DFT results

We ran r2SCAN with HSE06 band edges on the Co_Hf defect in HfCa₆O₈ (space group Fm3̄m) (remark: further charges may be stable) and found that its unpaired-spin count for q = +2 is 3, its unpaired-spin count for q = +1 is 2, its unpaired-spin count for q = 0 is 1, its unpaired-spin count for q = -1 is 0.00, its unpaired-spin count for q = -2 is 3 and its unpaired-spin count for q = -3 is 2.

When the C_N–B_Ga pair in gallium nitride is calculated with DFT (r2SCAN) (remark: B_Ga–C_N(+3) has rearranged away from the named sites), the (3+/0) level relative to the valence band maximum is 0.09 eV.

We ran DFT (r2SCAN) on the (102) surface of Hg3BeS4 (space group I-42m) (ending in S over Hg3BeS2) and found that its outward shift δz of outer S atoms with respect to mid-slab is 0.09 angstrom.

When interstitial vanadium diffusion in aluminum arsenide (neutral charge state, unpaired electrons: 5) is calculated with hybrid DFT (HSE06), the energy barrier for migration in three dimensions is 0.96 eV.

We ran r2SCAN with HSE06 band edges on the La_Ca defect in calcium metavanadate (space group C2/m) and found that its emission FWHM at room temperature for hole capture in charge state 0 is 0.45 eV.

We ran DFT (r2SCAN) on the Bi₁₂YO₂₀(110) surface (space group I23) (top layer Bi, then 2 O) and found that its outward shift δz of outer Bi atoms with respect to mid-slab is 0.00 angstrom.

We ran DFT (r2SCAN) on the (100) surface of ReFeP (space group Pnma) (ending in P over Fe) and found that its tensile surface stress τ averaged over in-plane directions is 2.3 N/m.

We ran DFT (r2SCAN) on interstitial La diffusion in cuprite cuprous oxide (3+ charge state) (remark: The lowest form's or the saddle's largest moves, in the smaller cell and then in HSE06, add up to over 0.8 Å, so HSE06's value is less sure) and found that its 3D migration energy barrier E_m is 0.32 eV.